First-principles data

Task: estimate the optB88-vdW result for rhombohedral LaBr2 (space group R3m) ((0001)-plane biaxial strain: -1.2%) (remark: doubtful: the average over energy may be far from the value at the Fermi level itself, and can even change the other way).
Answer: mean density of states in a window of roughly ±0.2 eV centred on EF 1.508 states/eV per atom

Q: What does BLYP give for tetragonal TiCoPtGa (space group I-4m2) (at p = 8 GPa)?
A: The mean density of states in a window of roughly ±0.2 eV centred on EF is 0.548 states/eV per atom and the mean carrier speed at the Fermi energy is 1.995 10⁵ m/s.

Task: estimate the r2SCAN result for tetragonal LuNi2Si2 (space group I4/mmm) (uniaxial [100] strain of -2%).
Answer: mean density of states in a window of roughly ±0.2 eV centred on EF 0.606 states/eV per atom, E(ε) − E(0) 3.547 meV atom⁻¹ and σ_uniaxial (tensile > 0) -3.905 GPa

Q: What does rMS-RPBEl give for Zn5AuCu2 (space group I4/mmm) (on the lattice of Pd5AuCu2)?
A: The mean density of states in a window of roughly ±0.2 eV centred on EF is 0.247 states/eV per atom.

Task: estimate the HSEsol result for TiIrCu (space group Cmcm) (at 5 GPa).
Answer: mean density of states in a window of roughly ±0.2 eV centred on EF 0.179 states/eV per atom

Q: What does r2SCAN+SOC give for CuAl5 (space group Pmmm)?
A: The mean density of states in a window of roughly ±0.2 eV centred on EF is 0.332 states/eV per atom.

Q: What does HSE06 give for AuAgZn2 (space group Fm-3m) (on the lattice of ScAgZn2)?
A: The mean density of states in a window of roughly ±0.2 eV centred on EF is 0.213 states/eV per atom and the mean carrier speed at the Fermi energy is 16.30 10⁵ m/s.

Q: What does PBEsol give for trigonal Ta2WMoP4 (space group P3m1)?
A: The mean density of states in a window of roughly ±0.2 eV centred on EF is 0.416 states/eV per atom, the shear modulus (VRH average) is 141.3 GPa, the isotropic Young's modulus in the Voigt–Reuss–Hill (VRH) scheme is 351.8 GPa, the C11 is 331.7 GPa, the C12 is 133.7 GPa and the C13 is 179.5 GPa.

Task: estimate the PBEsol result for rhombohedral Sr2AgCu (space group R3m).
Answer: mean density of states in a window of roughly ±0.2 eV centred on EF 0.608 states/eV per atom, shear modulus (VRH average) 10.29 GPa, isotropic Young's modulus in the Voigt–Reuss–Hill (VRH) scheme 26.96 GPa, C11 53.18 GPa, C12 26.18 GPa and C13 11.42 GPa

Q: What does r2SCAN give for hexagonal Cd4Pt2InAl (space group P-6m2) (at the lattice parameters of Mg4Pt2InAl)?
A: The mean density of states in a window of roughly ±0.2 eV centred on EF is 0.224 states/eV per atom.

Task: estimate the PBEsol result for Ni4AuAl3 (space group P4/mmm).
Answer: mean density of states in a window of roughly ±0.2 eV centred on EF 0.470 states/eV per atom, shear modulus (VRH average) 60.74 GPa, isotropic Young's modulus in the Voigt–Reuss–Hill (VRH) scheme 163.7 GPa, C11 205.6 GPa, C12 163.7 GPa and C13 165.4 GPa

Q: What does optB88-vdW+SOC give for Rh3PdGa2 (space group P-3m1)?
A: The mean density of states in a window of roughly ±0.2 eV centred on EF is 0.669 states/eV per atom.

Task: estimate the r2SCAN+SOC result for rock-salt GaTe (space group Fm-3m).
Answer: mean density of states in a window of roughly ±0.2 eV centred on EF 0.396 states/eV per atom

Task: estimate the LDA result for rhombohedral Pb2ZrNbO6 (space group R3m).
Answer: mean density of states in a window of roughly ±0.2 eV centred on EF 0.391 states/eV per atom

Task: estimate the PBEsol result for tetragonal Sc2Ag3 (space group I4/mmm) (at p = 7.5 GPa).
Answer: mean density of states in a window of roughly ±0.2 eV centred on EF 0.646 states/eV per atom

Task: estimate the HSEsol result for cubic SrLaAgCu (space group F-43m) (at the lattice parameters of CaLaAgCu).
Answer: mean density of states in a window of roughly ±0.2 eV centred on EF 0.663 states/eV per atom and mean carrier speed at the Fermi energy 4.497 10⁵ m/s

Task: estimate the HSE06 result for cubic Bi3AlO (space group Pm-3m).
Answer: mean density of states in a window of roughly ±0.2 eV centred on EF 0.571 states/eV per atom

Q: What does r2SCAN give for IrPt3 (space group Cmmm)?
A: The mean density of states in a window of roughly ±0.2 eV centred on EF is 1.497 states/eV per atom, the mean carrier speed at the Fermi energy is 3.541 10⁵ m/s, the direction-averaged ωp is 7.348 eV and the product of resistivity and electron mean free path, averaged over directions is 4.758 10⁻¹⁶ Ω m².

Task: estimate the HSE06 result for trigonal ZrNb3Al2C2 (space group P3m1).
Answer: mean density of states in a window of roughly ±0.2 eV centred on EF 0.325 states/eV per atom

Q: What does optPBE-vdW give for SrAu2Zn2 (space group I4/mmm)?
A: The mean density of states in a window of roughly ±0.2 eV centred on EF is 0.426 states/eV per atom.

Q: What does WC give for tetragonal MoVFeAl (space group P4mm)?
A: The mean density of states in a window of roughly ±0.2 eV centred on EF is 0.748 states/eV per atom, the mean carrier speed at the Fermi energy is 2.052 10⁵ m/s, the spin polarization near the Fermi level is 7.43 % and the highest spin magnetic moment among all atomic sites is 1.603 μ_B.

Q: What does WC give for trigonal La2YO3 (space group P-3m1)?
A: The mean density of states in a window of roughly ±0.2 eV centred on EF is 0.455 states/eV per atom.

Q: What does r2SCAN give for tetragonal W2GaSi3 (space group P4mm)?
A: The mean density of states in a window of roughly ±0.2 eV centred on EF is 0.305 states/eV per atom, the direction-averaged ωp is 3.634 eV, the unscreened plasma energy in the basal plane is 4.167 eV, the c-axis Drude plasma frequency is 2.214 eV, the product of resistivity and electron mean free path, averaged over directions is 18.74 10⁻¹⁶ Ω m² and the bulk resistivity × MFP, basal plane is 14.44 10⁻¹⁶ Ω m².

Q: What does r2SCAN+D3(BJ)-ATM give for HfZr3Cu2 (space group P4mm) (on the lattice of HfZr3Au2)?
A: The mean density of states in a window of roughly ±0.2 eV centred on EF is 0.568 states/eV per atom.

Task: estimate the WC result for cubic SrLaAgIn (space group F-43m).
Answer: mean density of states in a window of roughly ±0.2 eV centred on EF 0.731 states/eV per atom and mean carrier speed at the Fermi energy 4.148 10⁵ m/s

Task: estimate the BLYP result for HfCuZn (space group Immm).
Answer: mean density of states in a window of roughly ±0.2 eV centred on EF 0.765 states/eV per atom

Task: estimate the optB88-vdW result for NiCo4Pd (space group P2/m).
Answer: mean density of states in a window of roughly ±0.2 eV centred on EF 0.916 states/eV per atom, spin polarization near the Fermi level -66.83 % and highest spin magnetic moment among all atomic sites 1.678 μ_B

Q: What does HSE06 give for cubic PtPd6Ag (space group Fm-3m) (at the lattice parameters of PtPd6Cu)?
A: The mean density of states in a window of roughly ±0.2 eV centred on EF is 1.199 states/eV per atom.

Q: What does r2SCAN give for tetragonal LaTi2PdIr (space group I4mm)?
A: The mean density of states in a window of roughly ±0.2 eV centred on EF is 0.765 states/eV per atom.

Q: What does LAK give for tetragonal PtPdNi2Si2 (space group P4mm) (uniaxially strained by +1.6% along [001], zero transverse strain)?
A: The mean density of states in a window of roughly ±0.2 eV centred on EF is 0.180 states/eV per atom, the E(ε) − E(0) is 4.126 meV atom⁻¹ and the σ_uniaxial (tensile > 0) is 5.413 GPa.

Task: estimate the HSE06 result for hexagonal Au3Sn2In (space group P-6m2).
Answer: mean density of states in a window of roughly ±0.2 eV centred on EF 0.275 states/eV per atom

Q: What does PBEsol+SOC give for CoCu5 (space group P4/mmm) (+2.25% uniaxial strain along [001])?
A: The mean density of states in a window of roughly ±0.2 eV centred on EF is 0.588 states/eV per atom, the highest spin magnetic moment among all atomic sites is 1.643 μ_B and the maximum magnitude of the site-projected orbital moment is 0.098 μ_B.